Calculated properties

| Crystal | Symmetry | Theory | Computed band gap [eV] |
|---|---|---|---|
| sodalite-type Na4Ga3Ge3O12(BH4) | - | HSE06 | 5.57 |
| Sr3Te2Br2 | R-3m | HSE06 | 3.19 |